NbCaF7(010) surface [P2_1/m], top layer F, then F and CaNbF3, from the bulk band edges
functional: r²SCAN
electron affinity χ: 4.84 eV

cristobalite-type boron phosphate(100) surface [I-4], top layer half a plane of O, then O, from the bulk band edges
functional: r²SCAN
electron affinity χ: 2.51 eV

Gd3ZnAlS7 [P63], (10-10) surface, ending in half a plane of Zn over S, from the bulk band edges
functional: r²SCAN
electron affinity χ: 3.55 eV

MgAg2GeS4(110) surface [I-4], top layer half a plane of AgMg, then S, from the bulk band edges
functional: HSE
electron affinity χ: 4.54 eV

Sr3Ta2O8 [C2/c], (11-1) surface, ending in Sr (out of SrO) over O (out of SrO) and O, from the bulk band edges
functional: r²SCAN
electron affinity χ: 0.47 eV

SrCu2O2 [I41/amd], (001) surface, ending in half a plane of SrO2 over 2 Cu, from the bulk band edges
functional: HSE
electron affinity χ: 1.29 eV

orthorhombic lanthanum scandate(100) surface [Pnma], top layer 2 O, then LaO, from the bulk band edges
functional: HSE
electron affinity χ: 1.04 eV

LaGaOSe2 [Pca21], (100) surface, ending in half a plane of O over Ga, from the bulk band edges
functional: r²SCAN
electron affinity χ: 3.80 eV

Ba2CaPd3O6 [Fmmm], (010) surface, ending in half a plane of Ba over Ba, from the bulk band edges
functional: HSE
electron affinity χ: -0.43 eV

Al7YN8(021) surface [Cm], top layer YAl3N4, then N, from the bulk band edges
functional: HSE
electron affinity χ: 0.24 eV

zirconium monosulfide (ZrS) [I4_1md], (103) surface, top layer Zr, then ZrS, from the bulk band edges
functional: r²SCAN
electron affinity χ: 3.57 eV

Fe2Rb8O7(110) surface [P2_1/c], top layer Rb, then Rb, from the bulk band edges
functional: r2SCAN+U
electron affinity χ: 0.10 eV

Y2SnTe4 [C2/m], (20-1) surface, ending in Te over Y, from the bulk band edges
functional: HSE
electron affinity χ: 4.03 eV

MoY3O7(001) surface [C222_1], top layer Y2O3, then 2 O, from the bulk band edges
functional: HSE
electron affinity χ: 2.28 eV

ordered Mg0.75Hg0.25Se(110) surface [Pmn2_1], top layer HgSe, then MgSe, from the bulk band edges
functional: r2SCAN+rVV10
electron affinity χ: 4.27 eV

AlSc3O6(21-34) surface [R-3], top layer ScO, then ScO2, from the bulk band edges
functional: HSE
electron affinity χ: 0.72 eV

Zr3SiO8(112) surface [I-42m], top layer O, then O and 2 O, from the bulk band edges
functional: HSE
electron affinity χ: 2.41 eV

ZrBiO4(01-1) surface [P-1], top layer O, then O and O, from the bulk band edges
functional: r²SCAN
electron affinity χ: 4.69 eV

CoCl2·H2O(110) surface [Pna2_1], top layer H, then H and O, from the bulk band edges
functional: HSE
electron affinity χ: 2.83 eV

zinc silicate-III(210) surface, top layer O, then Zn and O, from the bulk band edges
functional: r²SCAN
electron affinity χ: 4.31 eV

perovskite SrTaO2N [I4/mcm], (110) surface, ending in O over Ta2N2, from the bulk band edges
functional: HSE
electron affinity χ: 4.00 eV

TlAgTe [Pnma], (100) surface, ending in Tl over Ag, from the bulk band edges
functional: HSE
electron affinity χ: 3.37 eV

CrPSe3S(001) surface [C2/m], top layer 2 Se, then Se, from the bulk band edges
functional: HSE
electron affinity χ: 4.75 eV

double perovskite CrMn2SbO6(001) surface, top layer 2 O, then CrSb, from the bulk band edges
functional: HSE
electron affinity χ: 2.83 eV

Al4Y2Sr6O15(001) surface [C2], top layer Sr, then O, from the bulk band edges
functional: r²SCAN
electron affinity χ: -0.01 eV

monoclinic BiBa2SbO6(20-1) surface, top layer half a plane of Bi, then BaO2, from the bulk band edges
functional: HSE
electron affinity χ: 0.99 eV

ordered Ge0.5Si0.5S2(101) surface [I-4], top layer half a plane of S, then S and Si, from the bulk band edges
functional: HSE
electron affinity χ: 4.85 eV

BaSnGeO5 [C2/c], (100) surface, ending in O over O and BaSnGeO, from the bulk band edges
functional: r²SCAN
electron affinity χ: 3.66 eV

La5Si3O13(10-11) surface [P6_3/m], top layer half a plane of O, then La, O, half a plane of O and LaSiO, from the bulk band edges
functional: r²SCAN
electron affinity χ: 2.31 eV

Cu2HgGeSeS3 [Cm], (11-1) surface, ending in half a plane of Hg over S and Cu, from the bulk band edges
functional: r²SCAN
electron affinity χ: 4.81 eV

Sc3YO6(201) surface [Ia-3], top layer O, then ScO, Sc and 4 O, from the bulk band edges
functional: r²SCAN
electron affinity χ: 1.39 eV

Fe3(PO4)2·8H2O(22-1) surface [C2/m], top layer 2 H (out of FePOH2), then H, O2H (out of O3H2), O (out of OH), H (out of OH), OH (out of O3H2), FePO (out of FePOH2) and OH2, from the bulk band edges
functional: r2SCAN+U+rVV10
electron affinity χ: 1.36 eV